Calculated properties

Within r2SCAN meta-GGA, hexagonal Mn3Ge (-2.4% biaxial strain in the (11-20) plane) is found to have a minimum optical phonon frequency ω_min at the Γ point (imaginary modes negative) of 118.4 cm^-1.

Ag2 Ga2 S1 Se3 (C2) (+0.8% biaxial strain in the (001) plane) was studied in HSE06 hybrid DFT, where its minimum optical phonon frequency ω_min at the Γ point (imaginary modes negative) equals 32.20 cm^-1.

Bi2 Mg1 Te4 (R-3m) was studied in rVV10, where its minimum optical phonon frequency ω_min at the Γ point (imaginary modes negative) equals 28.61 cm^-1.

Within r2SCAN meta-GGA, Ag1 Al1 Sc1 Zn1 (F-43m) (on the lattice of ScCuZnAl) is found to have a minimum optical phonon frequency ω_min at the Γ point (imaginary modes negative) of 147.1 cm^-1, an electron-phonon interaction constant lambda of 0.259 and an average distance an electron travels between collisions at room temperature of 12.88 nm.